Calculated properties

crystal; case; method; remark; result
In at the (11-22)[1-100] symmetric tilt grain boundary in hcp Ru; one solute atom per 0.95 nm²; r²SCAN; this method missed its lab check; min E_seg vs. substitutional solute in bulk Ru (E_seg < 0: segregation favored) -0.59 eV
Au at the coincidence-site interface formed by Ru(0001) and low (α) quartz SiO2(0001) with O termination; A = 0.82 nm² per solute, coincidence lattice of 13:4 surface meshes, azimuthal rotation 13.9°, SiO2 strained by -0.9% and -0.9%; GGA-PBEsol; "not checked against measurements; an idealized interface, with no sites tried inside the SiO2"; min E_seg vs. substitutional solute in bulk Ru (E_seg < 0: segregation favored) -1.05 eV
Au segregant at the Ti-terminated Ru(0001)/TiN(111) coincidence interface; most open Ru site substituted (one solute per 1.01 nm²), 16:13 commensurate cells, misorientation 13.9°, TiN strains 0.3% and 0.3%; r²SCAN; "not checked against measurements; an idealized interface, with no sites tried inside the TiN"; ΔE_seg (bulk Ru substitutional reference, negative = exothermic segregation) -0.84 eV
Sn at the coincidence interface of Ru(0001) with Ti(0001); one solute atom per 1.01 nm², matched at 16:13 surface cells, rotated by 13.9°, Ti strained by 2.2% and 2.2%; RPBE; "not checked against measurements; an idealized interface, with no sites tried inside the Ti"; min E_seg vs. substitutional solute in bulk Ru (E_seg < 0: segregation favored) -0.55 eV
Mn at the coincidence interface of Ru(0001) with N-terminated wurtzite AlN(000-1); substituting on the most open Ru site, one solute atom per 0.76 nm², matched at 4:3 surface cells, rotated by 30°, AlN strained by 0.5% and 0.5%; r²SCAN; "not checked against measurements; an idealized interface, with no sites tried inside the AlN"; ΔE_seg (bulk Ru substitutional reference, negative = exothermic segregation) -0.75 eV
P-doped Ru(0001)/bilayer graphene coincidence interface; most compressed Ru lattice site, one substitutional solute per 0.82 nm² of interface, 13:16 surface-cell coincidence, 13.9° rotation between lattices, graphene strain -1% / -1%; r2SCAN+rVV10; "not checked against measurements; an idealized interface, with no sites tried inside the graphene"; ΔE_seg (bulk Ru substitutional reference, negative = exothermic segregation) -1.35 eV
P at the coincidence interface of Ru(0001) with N-terminated WC-type TaN(0001); substituting on the most compressed Ru site, one solute atom per 1.01 nm², matched at 16:13 surface cells, rotated by 13.9°, TaN strained by 2.2% and 2.2%; r²SCAN; "not checked against measurements; an idealized interface, with no sites tried inside the TaN"; ΔE_seg (bulk Ru substitutional reference, negative = exothermic segregation) -0.87 eV
Sn solute at the Ru(0001)∥bcc-Ta(110) CSL interface; substitutional solute, most open Ru site, 0.76 nm² of interface per solute atom, 6:5 commensurate surface cells, in-plane rotation 19.5°, tantalum strained 0.2% and -1.8%; r²SCAN; "not checked against measurements; an idealized interface, with no sites tried inside the Ta"; ΔE_seg (bulk Ru substitutional reference, negative = exothermic segregation) -0.26 eV